First-principles data

Within HSE06, EuZnBi [P63/mmc] (remark: doubtful: it includes the strain energy of another functional's geometry) is found to have an E<sub>f</sub> of -0.50 eV atom⁻¹. In<sub>3</sub>Al<sub>2</sub>As<sub>2</sub>Sb<sub>3</sub> [R3m, No. 160] was studied in PBEsol, where its E<sub>f</sub> equals -0.14 eV atom⁻¹.